DFT-PBEsol gives GaAsS₄ in I-4 a static k value of 9.8.